Task: estimate the r2SCAN+rVV10 result for AuCsO in I4/mmm, #139.
Answer: pressure coefficient of the band gap dE_g/dP -37.3 meV/GPa, calculated band-gap deformation potential dE_g/d ln V 1.11 eV, calculated derivative of the smallest direct gap with respect to ln V 0.90 eV and K 29.7 GPa

Q: What does r2SCAN give for InZnSr$_{2}$O$_{5}$ in Cmc2$_{1}$, #36?
A: The pressure coefficient of the band gap dE_g/dP is 0.5 meV/GPa, the calculated band-gap deformation potential dE_g/d ln V is -0.06 eV, the calculated derivative of the smallest direct gap with respect to ln V is -0.06 eV, the relative change in magnetic moment per unit volumetric strain, (dM/M)/(dV/V) is 0.15 and the K is 115 GPa.

Q: What does r2SCAN give for Ca2Hf3O8 in C2/m?
A: The pressure coefficient of the band gap dE_g/dP is -2.0 meV/GPa, the calculated band-gap deformation potential dE_g/d ln V is 0.24 eV, the calculated derivative of the smallest direct gap with respect to ln V is 0.09 eV and the K is 122 GPa.

Q: What does r2SCAN+rVV10 give for HfSnF6 in P2/c?
A: The pressure coefficient of the band gap dE_g/dP is 21.2 meV/GPa, the calculated band-gap deformation potential dE_g/d ln V is -0.86 eV, the calculated derivative of the smallest direct gap with respect to ln V is -0.86 eV and the K is 40.5 GPa.

Task: estimate the r2SCAN result for paraelectric Al$_{2}$BaO$_{4}$.
Answer: pressure coefficient of the band gap dE_g/dP 31.2 meV/GPa, calculated band-gap deformation potential dE_g/d ln V -2.92 eV, calculated derivative of the smallest direct gap with respect to ln V -3.68 eV and K 93.6 GPa

Task: estimate the r2SCAN+rVV10 result for Cu2In2Te3S in C2.
Answer: pressure coefficient of the band gap dE_g/dP 50.5 meV/GPa, calculated band-gap deformation potential dE_g/d ln V -2.88 eV, calculated derivative of the smallest direct gap with respect to ln V -2.88 eV and K 57.1 GPa

Q: What does r2SCAN+rVV10 give for AlTlCl$_{4}$ in Pnma, #62?
A: The pressure coefficient of the band gap dE_g/dP is 7.8 meV/GPa, the calculated band-gap deformation potential dE_g/d ln V is -0.13 eV, the calculated derivative of the smallest direct gap with respect to ln V is 0.04 eV and the K is 17.0 GPa.

Task: estimate the r2SCAN+rVV10 result for anti-Ruddlesden–Popper Bi$_{2}$Ca$_{4}$O.
Answer: pressure coefficient of the band gap dE_g/dP -32.2 meV/GPa, calculated band-gap deformation potential dE_g/d ln V 1.64 eV, calculated derivative of the smallest direct gap with respect to ln V 1.18 eV and K 51.1 GPa

Q: What does r2SCAN+rVV10 give for RbCs$_{4}$Br$_{5}$ in Immm, #71?
A: The pressure coefficient of the band gap dE_g/dP is 180 meV/GPa, the calculated band-gap deformation potential dE_g/d ln V is -2.53 eV, the calculated derivative of the smallest direct gap with respect to ln V is -2.53 eV and the K is 14.1 GPa.

Q: What does r2SCAN+U give for BaNiF6 in R-3m?
A: The pressure coefficient of the band gap dE_g/dP is -4.2 meV/GPa, the calculated band-gap deformation potential dE_g/d ln V is 0.24 eV, the calculated derivative of the smallest direct gap with respect to ln V is 0.24 eV and the K is 58.4 GPa.

Task: estimate the r2SCAN result for BiY$_{3}$O$_{6}$ in R$\bar{3}$, #148.
Answer: pressure coefficient of the band gap dE_g/dP 0.0 meV/GPa, calculated band-gap deformation potential dE_g/d ln V 0.00 eV, calculated derivative of the smallest direct gap with respect to ln V -0.10 eV and K 141 GPa

Q: What does r2SCAN give for RhSr$_{2}$SbO$_{6}$ in P2$_{1}$/c, #14?
A: The pressure coefficient of the band gap dE_g/dP is 17.8 meV/GPa, the calculated band-gap deformation potential dE_g/d ln V is -2.94 eV, the calculated derivative of the smallest direct gap with respect to ln V is -2.87 eV and the K is 166 GPa.

Q: What does r2SCAN+rVV10 give for CuYBaTe$_{3}$ in Cmcm, #63?
A: The pressure coefficient of the band gap dE_g/dP is -48.0 meV/GPa, the calculated band-gap deformation potential dE_g/d ln V is 2.00 eV, the calculated derivative of the smallest direct gap with respect to ln V is 0.73 eV and the K is 41.7 GPa.

Task: estimate the r2SCAN+rVV10 result for SnS2 in R-3m.
Answer: pressure coefficient of the band gap dE_g/dP -126 meV/GPa, calculated band-gap deformation potential dE_g/d ln V 3.10 eV, calculated derivative of the smallest direct gap with respect to ln V 1.02 eV and K 24.7 GPa
In experiments on SnS2 (P-3m1), the bulk modulus is 27.9 GPa.

Task: estimate the r2SCAN result for CaScO(BO3) in Pnma.
Answer: pressure coefficient of the band gap dE_g/dP 36.4 meV/GPa, calculated band-gap deformation potential dE_g/d ln V -4.37 eV, calculated derivative of the smallest direct gap with respect to ln V -4.37 eV and K 120 GPa

Task: estimate the r2SCAN+rVV10 result for C$_{11}$H$_{18}$N$_{4}$S$_{3}$ in P2$_{1}$, #4.
Answer: pressure coefficient of the band gap dE_g/dP -92.1 meV/GPa, calculated band-gap deformation potential dE_g/d ln V 1.00 eV, calculated derivative of the smallest direct gap with respect to ln V 0.06 eV and K 10.8 GPa